Mn-Ni-Zn compound Mn3Ni2Zn (C2/m)
functional: r²SCAN
density ρ: 7.70 g/cm3
formation energy with respect to competing phases: 59 meV atom⁻¹
cohesive energy: 3.58 eV/atom
N(EF): 0.44 per eV per atom

sodium iridium boride Na3IrB (P4/nmm)
functional: r²SCAN
density ρ: 3.62 g/cm3
formation energy with respect to competing phases: 40 meV atom⁻¹
cohesive energy: 3.47 eV/atom
N(EF): 0.29 per eV per atom

CaSiTeO6 (P312)
functional: r²SCAN
density ρ: 4.55 g/cm3
formation energy with respect to competing phases: 10 meV atom⁻¹
cohesive energy: 5.20 eV/atom

Cs-Sn-Bi compound CsSnBi (P63mc)
functional: r²SCAN
density ρ: 5.79 g/cm3
formation energy with respect to competing phases: 7 meV atom⁻¹
cohesive energy: 2.45 eV/atom

CsRb2Ta3O6(BO3)2 (Amm2)
functional: r²SCAN
density ρ: 6.50 g/cm3
formation energy with respect to competing phases: 15 meV atom⁻¹
cohesive energy: 6.45 eV/atom

hafnium silicide Hf5Si3 (I4/mcm)
functional: PBEsol
density ρ: 11.34 g/cm3
formation energy with respect to competing phases: 68 meV atom⁻¹
N(EF): 0.94 per eV per atom
experiment: Hf5Si3 (D8_8 hexagonal, P63/mcm): density 10.8 g/cm³ (calculated from lattice constants)

lithium beryllium nitride LiBeN (P21/c)
functional: vdW-DF3-opt2
density ρ: 1.98 g/cm3
formation energy with respect to competing phases: 46 meV atom⁻¹

Li3LuAt6 (C2/m)
functional: r2SCAN+rVV10
density ρ: 6.86 g/cm3

LiMgZnNb3N6 (C2)
functional: r²SCAN
density ρ: 6.11 g/cm3
formation energy with respect to competing phases: 130 meV atom⁻¹
cohesive energy: 5.36 eV/atom
N(EF): 0.30 per eV per atom

lead indium oxide PbIn8O8 (Fm-3m)
functional: r²SCAN
density ρ: 6.80 g/cm3
formation energy with respect to competing phases: 209 meV atom⁻¹
cohesive energy: 3.86 eV/atom
N(EF): 0.42 per eV per atom

sodium tungsten oxide Na4WO5 (P21/c)
functional: r²SCAN
density ρ: 5.03 g/cm3
formation energy with respect to competing phases: -136 meV atom⁻¹
cohesive energy: 4.83 eV/atom

orthorhombic BaNi2P4
functional: r²SCAN
density ρ: 5.12 g/cm3
formation energy with respect to competing phases: -16 meV atom⁻¹
cohesive energy: 4.31 eV/atom
N(EF): 0.27 per eV per atom